First-principles data

| Compound | Symmetry | System | Theory | Remark | Result |
|---|---|---|---|---|---|
| intermetallic FeCoNi | - | film, in (010) orientation,, slab thickness of about 9 Å, indexed in the ordered cell, Fe atoms nearest the surface replaced with Ru | GGA-PBEsol | - | density of states within about 0.2 eV of the Fermi level 1.378 states/eV per atom; spin polarisation near the Fermi level -35.99 %; largest spin moment on one atom 2.597 μB |
| (001)-oriented fcc palladium surface | - | thickness t = 5.9 Å | GGA-PBEsol | - | density of states within about 0.2 eV of the Fermi level 2.238 states/eV per atom |
| hafnium molybdenum nitride HfMoN$_2$ | P$\bar{6}$m2, #187 | (11$\bar{2}$0) face, thickness t = 10.8 Å | DFT-LDA | - | density of states within about 0.2 eV of the Fermi level 0.598 states/eV per atom |
| (110)-oriented intermetallic MnFe surface | P4/mmm, #123 | thickness t = 5.1 Å | GGA-PBE | doubtful | density of states within about 0.2 eV of the Fermi level 2.411 states/eV per atom |
| MoNi3 | Pmmn | (100) surface, 4.1 Å film | DFT-LDA | - | density of states within about 0.2 eV of the Fermi level 0.797 states/eV per atom |
| beta-FeB | Pnma | (001) surface, 4.0 Å film | GGA-PBE | - | density of states within about 0.2 eV of the Fermi level 0.375 states/eV per atom; spin polarisation near the Fermi level -40.75 %; largest spin moment on one atom 2.337 μB |
| (110)-oriented monoclinic Cr$_3$Se$_4$ surface | - | thickness t = 3.5 Å | GGA-PBE | - | density of states within about 0.2 eV of the Fermi level 0.553 states/eV per atom; spin polarisation near the Fermi level 100 %; largest spin moment on one atom 3.337 μB |
| magnesium copper arsenide MgCuAs | P4/nmm, #129 | (001) face, thickness t = 19.0 Å | DFT-LDA | - | density of states within about 0.2 eV of the Fermi level 0.093 states/eV per atom |
| hafnium titanium nitride HfTiN | Pmn2$_1$, #31 | (010) face, thickness t = 10.3 Å | GGA-PBE | - | density of states within about 0.2 eV of the Fermi level 0.909 states/eV per atom |
| (0001)-oriented C40 tantalum digermanide surface | - | thickness t = 11.2 Å | rVV10 | doubtful: the cell's symmetry or starting geometry may have kept it from a lower structure | density of states within about 0.2 eV of the Fermi level 0.711 states/eV per atom |
| (001)-oriented rock salt cadmium oxide surface | - | thickness t = 9.6 Å | optB86b-vdW | - | density of states within about 0.2 eV of the Fermi level 0.066 states/eV per atom |
| magnesium silver nitride MgAgN | Pnma, #62 | (010) face, thickness t = 3.6 Å | vdW-DF-C09 | doubtful | density of states within about 0.2 eV of the Fermi level 0.238 states/eV per atom |